Computed values

With transition-state theory on optB88-vdW//r²SCAN+rVV10 (no better than guessing on published processes), we obtain for the initial uptake of Mo(CO)6 after the inhibitor aniline (100 Pa; a layer with a one-molecule gap in each cell wherever it stays) on clean Mo(110) surface versus an a-SiO2 surface with 4.1 OH groups per nm² (precursor supplied at 10 Pa) (remark: r2SCAN+rVV10 missed its lab check on sticking probabilities; first steps on ideal surfaces, not a film's selectivity; one patch of a glass that a learned potential made; the slab has a lower form; this approach missed its lab check on selectivity; uptake on Mo(110) may be too high) a log10 of the Mo(110)/SiO2 uptake rate ratio at 150 °C of 7.1, a log10 of the Mo(110)/SiO2 uptake rate ratio at 250 °C of 6.6 and a log10 of the Mo(110)/SiO2 uptake rate ratio at 350 °C of 6.2.